Computed values

formula; symmetry; theory; remark; mixing energy relative to Ca4RuN4 and Sr4RuN4 in the P-1 structure [meV per atom]
strontium calcium ruthenium nitride Sr5Ca3Ru2N8; P1; AM05; doubtful: it includes the strain energy of another functional's geometry; 2.968